Simulation summary

SrAg₂SiS₄ [I222]; r²SCAN; Ag 4d electron count per atom (filled states): 9.8; normalized first moment of the occupied Ag 4d projected density of states about the VBM: -4.31 eV; Si 3p electron count per atom (filled states): 2.2; S 3p electron count per atom (filled states): 4.9; normalized first moment of the occupied S 3p projected density of states about the VBM: -4.01 eV
zirconium nickel oxide (Zr₃NiO) [Cmcm]; r²SCAN; Zr 4d electron count per atom (filled states): 3.0; zirconium 4d band centre (filled states only, Fermi level at zero): -2.20 eV; Ni 3d electron count per atom (filled states): 8.8; nickel 3d band centre (filled states only, Fermi level at zero): -2.54 eV; O 2p electron count per atom (filled states): 4.8; oxygen 2p band centre (filled states only, Fermi level at zero): -7.16 eV
YPdZn4 [F-43m]; r²SCAN; Y 4d electron count per atom (filled states): 2.8; yttrium 4d band centre (filled states only, Fermi level at zero): -3.16 eV; Pd 4d electron count per atom (filled states): 9.4; palladium 4d band centre (filled states only, Fermi level at zero): -3.50 eV; Zn 3d electron count per atom (filled states): 10; zinc 3d band centre (filled states only, Fermi level at zero): -8.25 eV
gallium tantalum selenide (GaTaSe₂) [P-6m2]; r²SCAN; Ga 4s electron count per atom (filled states): 1.6; gallium 4s band centre (filled states only, Fermi level at zero): -4.86 eV; Ga 4p electron count per atom (filled states): 1.4; Ta 5d electron count per atom (filled states): 4.0; tantalum 5d band centre (filled states only, Fermi level at zero): -2.82 eV; Se 4p electron count per atom (filled states): 4.3
intermetallic Sc₄Ir₃Pt [P4/mmm]; r²SCAN; Sc 3d electron count per atom (filled states): 1.8; scandium 3d band centre (filled states only, Fermi level at zero): -3.08 eV; Ir 5d electron count per atom (filled states): 8.1; iridium 5d band centre (filled states only, Fermi level at zero): -3.10 eV; Pt 5d electron count per atom (filled states): 9.0; platinum 5d band centre (filled states only, Fermi level at zero): -3.88 eV
YPdAu2 [Pmmn]; r²SCAN; Y 4d electron count per atom (filled states): 2.2; yttrium 4d band centre (filled states only, Fermi level at zero): -3.09 eV; Pd 4d electron count per atom (filled states): 9.4; palladium 4d band centre (filled states only, Fermi level at zero): -2.79 eV; Au 5d electron count per atom (filled states): 9.6; gold 5d band centre (filled states only, Fermi level at zero): -4.79 eV
La2LuSbO7 [Imma]; r²SCAN; La 5d electron count per atom (filled states): 1.1; normalized first moment of the occupied La 5d projected density of states about the VBM: -2.75 eV; La 4f electron count per atom (filled states): 0.2; normalized first moment of the occupied La 4f projected density of states about the VBM: -1.80 eV; Lu 5d electron count per atom (filled states): 1.2; normalized first moment of the occupied Lu 5d projected density of states about the VBM: -2.62 eV
Hf4SnC2Sb [P-6m2]; r²SCAN; Hf 5d electron count per atom (filled states): 3.0; Sn 5s electron count per atom (filled states): 1.4; tin 5s band centre (filled states only, Fermi level at zero): -7.82 eV; Sn 5p electron count per atom (filled states): 2.8; tin 5p band centre (filled states only, Fermi level at zero): -3.26 eV; C 2p electron count per atom (filled states): 3.3
intermetallic Ca₃Pd₂Cu₇ [R-3m]; r²SCAN; Pd 4d electron count per atom (filled states): 9.6; palladium 4d band centre (filled states only, Fermi level at zero): -2.89 eV; Cu 3d electron count per atom (filled states): 9.8; copper 3d band centre (filled states only, Fermi level at zero): -3.07 eV
hafnium zirconium antimonide (HfZr₃Sb₄) [R3]; r²SCAN; Hf 5d electron count per atom (filled states): 3.2; hafnium 5d band centre (filled states only, Fermi level at zero): -2.21 eV; Zr 4d electron count per atom (filled states): 3.2; zirconium 4d band centre (filled states only, Fermi level at zero): -2.07 eV; Sb 5s electron count per atom (filled states): 1.5; antimony 5s band centre (filled states only, Fermi level at zero): -9.89 eV
Gd₃MgPdCd₂Ga₂ [Amm2]; r²SCAN; Gd 5d electron count per atom (filled states): 2.2; gadolinium 5d band centre (filled states only, Fermi level at zero): -1.80 eV; Gd 4f electron count per atom (filled states): 7.0; gadolinium 4f band centre (filled states only, Fermi level at zero): -5.38 eV; Pd 4d electron count per atom (filled states): 9.5; palladium 4d band centre (filled states only, Fermi level at zero): -3.10 eV
C₁₄H₈Cu₂N₆O [C2/c]; r2SCAN+rVV10; Cu 3d electron count per atom (filled states): 9.6; normalized first moment of the occupied Cu 3d projected density of states about the VBM: -1.01 eV; C 2p electron count per atom (filled states): 2.5; normalized first moment of the occupied C 2p projected density of states about the VBM: -5.99 eV; O 2p electron count per atom (filled states): 3.8; normalized first moment of the occupied O 2p projected density of states about the VBM: -7.76 eV